r2SCAN+rVV10 on rescaled r2SCAN geometries gives an interstitial F atom in IrAl (Pm-3m, no. 221) (at 1 bar F2, assuming no compound formation) (remark: not checked against measurements; the real crystal is probably full of vacancies, unlike this ideal one) a log10 of the equilibrium concentration of dissolved F in atoms per host atom at 100 °C of -30.1, a log10 of the equilibrium concentration of dissolved F in atoms per host atom at 400 °C of -18.3 and a log10 of the equilibrium concentration of dissolved F in atoms per host atom at 800 °C of -12.8.

rev-vdW-DF2//r2SCAN+rVV10 gives the reaction MoOCl4 → MoOCl3* + Cl* (dissociative adsorption) on clean W(110) (lateral cell area of 1.13 nm²) (remark: not checked against measurements) an energy of the product relative to the separated reactants of -6.26 eV.

PBEsol gives migration of Ga atoms along the symmetric Σ7 [-111] tilt grain boundary on the (321) plane in fcc Al (remark: the same calculation in r2SCAN missed its lab check) an energy of Ga in the substitutional position above its ground-state configuration there of 0.00 eV, a ΔE(Ga_Al–V_Al) vs. the lowest-energy Ga configuration there of 0.35 eV and an E(Ga interstitial or interstitialcy) − E(most stable Ga state there) of 0.28 eV.

ωB97M-V//ωB97X-D3(BJ) predicts that the reactant complex of the gas-phase abstraction Ir(acac)(CO)2 + CH3 → Ir(CH3C(O)CHC(CH2)O)(CO)2 + CH4 (doublet; acac: acetylacetonate) (remark: not checked against measurements) has a relative enthalpy ΔH at 298 K (isolated reactants taken as zero) of -4.5 kJ/mol.